compound; space group; system; functional; remark; computed VBM–CBM gap [eV]
Al₂In₄As₃Sb₃; P3m1, no. 156; cell parameters taken from In₄Al₂P₃Sb₃; DFT-r2SCAN; doubtful: the gap is so narrow that the bands may be crossed or inverted; 0.1